Crystal; Space group; Theory; Remark; E_mix (ref. Zr3Ir2RhIn3 and Ti3Ir2RhIn3, both P-62m) [meV atom⁻¹]
ZrTi2Ir2RhIn3; Amm2; DFT (LDA); doubtful: it includes the strain energy of another functional's geometry; 12.58